Calculations on an O vacancy with added N near the interface of Si4O5N2 on Si(001) (0.3 Å into the amorphous Si4O5N2 from interface 1) with HSE06 (remark: one site in one model) yield a net spin moment (charge state +1) of 0.00 μB, a length of the N atom's shortest bond, to Si (charge state +1) of 1.744 Å and an intrinsic atomic orbital (IAO) charge of the N atom (charge state +1) of -1.03 e.

With PBEsol on r2SCAN+rVV10 geometries, we obtain for the short-circuited Hf(0001)/Pca2_1-Hf0.5Zr0.5O2(001)/Hf(0001) heterostructure (8 cation planes thick, ordered alloy, hcp Hf strained to fit the film, abrupt single-domain model, polarization counted from cubic fluorite, polarized from bottom to top, with one O moved from the film's outermost layer into the electrode at the top interface, one per 79 Å², neutral cell) (remark: the same calculation in r2SCAN+rVV10 missed its lab check; the electrode is strained by up to 5.1%) an energy to move that O into the electrode of -0.55 eV.

Calculations on wurtzite AlN alloyed with Mg and Ti at 16.7% and 16.7% of the cation sites, respectively ((0001) film at 0% biaxial strain, one quasi-random Al32Mg8Ti8N48 cell, uniform polarization reversal through the layered hexagonal structure) with HSE06 on r2SCAN+rVV10 geometries (remark: not checked against measurements) yield a switching barrier of 253.6 meV per formula unit.

With r2SCAN, we obtain for the Ir_Sr defect in cubic strontium titanate [Pm-3m, #221] (remark: the spin is unsure) a unpaired electrons (charge +5) of 0.0, a unpaired electrons (charge +3) of 0.0, a unpaired electrons (charge +2) of 1, a unpaired electrons (charge +1) of 0.0, a unpaired electrons (charge -1) of 0.0 and a local moment on the Ir atom (charge +2, in its PAW sphere) of 0.66 μB.

With r2SCAN with HSE06 band edges, we obtain for the As_Mg defect in ordered Mg0.25Zn0.75Se [P-43m, #215] (an ordered alloy, in the growth that favours it most, with chemical potentials relative to the elements of -0.01 eV for As and -2.72 eV for Mg) (remark: not checked against measurements) a formation energy with Fermi level at valence band top (charge +2) of -0.34 eV, a formation energy with Fermi level at valence band top (charge +1) of -0.01 eV, a formation energy with Fermi level at valence band top (charge 0) of 1.89 eV, a formation energy with Fermi level at valence band top (charge -1) of 4.15 eV, a formation energy with Fermi level at valence band top (charge -2) of 7.14 eV and a formation energy with Fermi level at valence band top (charge -3) of 10.32 eV.

With ωB97M-V//r2SCAN+rVV10, we obtain for the etch step *Ti + *OH + HCl(g) → *Ti-Cl + H2O(g) (HCl turning OH into H2O) on hydroxylated anatase TiO2(001), with 4.7 terminal OH per nm² (1.28 nm² cell) (remark: not checked against measurements; other bonds change too) a reaction energy (from the separated reactants to the separated products, at the best site found) of -0.06 eV.

With r2SCAN on r2SCAN+rVV10 geometries, we obtain for a vacuum-separated HfO2 (101) slab containing 8 cation planes and constructed from the non-centrosymmetric orthorhombic structure (space group Pca2_1) (polar axis c, 1×2 cell, with 3 × (OH⁻ added on the positive face and H⁺ added on the negative face) per 73 Å² cell) (remark: not checked against measurements; includes the effect of the field from its faces' net charge; the bare film is only metastable) an energy change from the bare film (per pair of charges put on the faces, taking up H2O, negative if favorable) of -2.682 eV.

Calculations on an O atom (bonded to 2 In and 2 Zn; 2.74 Å from the defect) at an O vacancy with one H 3.4 Å away (charge -1; as H on metal; the missing O was bonded to 2 In, 1 Ga and 1 Zn; the metals nearest to the vacant site are In at 1.9 Å, In at 1.9 Å, In at 2.5 Å, Zn at 2.5 Å and Ga at 3.3 Å) in a-In–Ga–Zn–O with cation ratio In:Ga:Zn = 3:1:1 with LAK on r2SCAN geometries (remark: such values missed their lab check; a learned potential made the glass; metals trap two of the electrons, and in HSE06 such forms are almost never as stable as charge +1) yield a quadrupole coupling C_Q of ¹⁷O of 2.15 MHz.

Calculations on the reaction of F⁻(aq) with the low-k SiOCH model cluster SiF3-CH3 that breaks the Si–C bond (6 further explicit waters, etchant at 1 mol/L, associative path) with ωB97M-V/SMD//B3LYP-D4 (remark: this method missed its lab check) yield a Gibbs energy of the reactant complex relative to the separated reactants (25 °C) of 16.4 kJ/mol, a Gibbs energy of the first intermediate relative to the separated reactants (adduct, 25 °C) of -9.5 kJ/mol, a Gibbs energy of the second intermediate relative to the separated reactants (adduct, 25 °C) of 4.1 kJ/mol, a Gibbs energy of the third transition state relative to the separated reactants (Si-C breaks and H transfer, 25 °C) of 113.8 kJ/mol and a Gibbs energy of the product complex relative to the separated reactants (25 °C) of -107.4 kJ/mol.

With G0W0@ωB97X-D3(BJ)//ωB97X-D3(BJ), we obtain for gaseous AsMe2(NHtBu) (name: (tert-butylamino)dimethylarsine) a binding energy of occupied level 1 (counted from the highest, with levels of like energy grouped) of 8.7 eV, a binding energy of occupied level 2 (counted from the highest, with levels of like energy grouped) of 11.1 eV, a binding energy of occupied level 3 (counted from the highest, with levels of like energy grouped) of 11.5 eV, a binding energy of occupied level 4 (counted from the highest, with levels of like energy grouped) of 12.1 eV, a binding energy of occupied level 5 (counted from the highest, with levels of like energy grouped) of 13.1 eV and a binding energy of occupied level 6 (counted from the highest, with levels of like energy grouped) of 13.8 eV.

With PBEsol on HSE06 geometries, we obtain for a nearest-neighbor H_i–V_Al pair in θ-alumina [C2/m, #12] (charge +1, spin 3/2, on the Al site with 4 O at a mean 1.77 Å, about Cs symmetry, nucleus: Al with 4 O at 1.75 to 1.80 Å, 3.38 Å from the atom with the most spin, mean of 2 alike) a quadrupole coupling eQVzz/h of ²⁷Al of -8.08 MHz and a net spin on the atom (in its Voronoi cell) of -0.001 electrons.

Calculations on the etch step H2O2(g) → H2O (near the surface, with no covalent bond to it) + O (on the site's neighbour Si and a further Si), with the surface's Si-Si parted (the first reaction of H2O2 near the C-Si back bond of (*Si)2(*SiH)CH; C in place of the reacting Si atom) on H-terminated Si(100)-(2×1) (one H per dimer atom) (1.18 nm² cell) with r2SCAN+rVV10 (remark: not checked against measurements) yield an adsorption energy before reaction (negative if bound) of -0.40 eV and a reaction energy (from the separated reactants to the product) of -5.64 eV.

Calculations on a single Ni adatom on monolayer MoS2 under 3% of biaxial tension with transition-state theory on PBEsol with r2SCAN+rVV10's prefactor (remark: the same calculation in r2SCAN+rVV10 missed its lab check on barriers) yield a rate per path of hopping in the easiest direction (25 °C) of 0.061 s⁻¹, a rate per path of hopping in the easiest direction (100 °C) of 38 s⁻¹, a rate per path of hopping in the easiest direction (250 °C) of 57000 s⁻¹ and a rate per path of hopping in the easiest direction (400 °C) of 3.3e+06 s⁻¹.

With binary-encounter-Bethe (BEB) theory on G0W0 levels//ωB97X-D3(BJ), we obtain for gaseous NbO(OMe) (name: methoxooxoniobium) (remark: not checked against measurements) a total electron-impact ionization cross section at 8 eV of 0.156 Å², a total electron-impact ionization cross section at 10 eV of 0.686 Å², a total electron-impact ionization cross section at 12 eV of 1.31 Å², a total electron-impact ionization cross section at 15 eV of 2.84 Å², a total electron-impact ionization cross section at 20 eV of 5.37 Å² and a total electron-impact ionization cross section at 30 eV of 8.70 Å².

With rev-vdW-DF2, we obtain for the surface reaction cyclo[CH(SiCl2)CHCHCHCH]* -> cyclo[CH(SiCl)CHCHCHCH]* + Cl* on the (131) face of C54 TiSi2, Si/Ti-terminated, in the a < b < c setting (remark: not checked against measurements) a reaction energy (each species adsorbed separately) of -0.51 eV.

With HSE06, we obtain for Al on Y's site in cubic Y2O3 [Ia-3] (charge -1, spin 1/2, on the Y site with 6 O at a mean 2.28 Å, about C1 symmetry, nucleus: Y with 6 O at 2.22 to 2.47 Å, with the most spin) (remark: hardly checked against measurements for such a metal; the orbital term is left out, and may be large; the isotropic part lacks core polarization) a principal ⁸⁹Y hyperfine value (smallest in size) of -56.8 MHz, a principal ⁸⁹Y hyperfine value (middle in size) of -57.6 MHz and a principal ⁸⁹Y hyperfine value (largest in size) of -66.6 MHz.